First-principles data

crystal  system  method  remark  result
bare Ru(0001) slab  reaction [C4H7O2]* + HfCl4 → Cl* + [C4H7O2]HfCl3* at a full inhibitor layer of butanoic acid (bound by nPrCOOH → C4H7O2* + ½ H2; 6.3 per nm²), lateral cell area: 1.57 nm²  optB88-vdW//r2SCAN+rVV10  not checked against measurements; from a constrained structure, not a true saddle  transition-state energy relative to the separated reactants 3.73 eV; ΔE‡ (from the adsorbed state) 4.19 eV
C6H6/RuSi(110), CsCl-type, Ru/Si-terminated surface  simulation cell of 0.97 nm² in the surface plane  r2SCAN+rVV10//rev-vdW-DF2  not checked against measurements  integral adsorption energy per adsorbate at 1.0 nm⁻² (negative if bound) -0.82 eV; integral adsorption energy per adsorbate at 2.1 nm⁻² (negative if bound) -0.69 eV